At the HSE06 on r²SCAN geometries level, the 108 O atoms in amorphous Ga2O3 (defect-free, quenched sample 5) (remark: such values missed their lab check; a learned potential made the glass) shows an all-site mean magnitude of C_Q (e²qQ/h) for ¹⁷O of 5.33 MHz, a ⟨abs(C_Q)⟩ of ¹⁷O over the 6 sites with 2 metal–O bonds each of 5.58 MHz, a ⟨abs(C_Q)⟩ of ¹⁷O over the 94 sites with 3 metal–O bonds each of 5.54 MHz and a ⟨abs(C_Q)⟩ of ¹⁷O over the 8 sites with 4 metal–O bonds each of 2.76 MHz.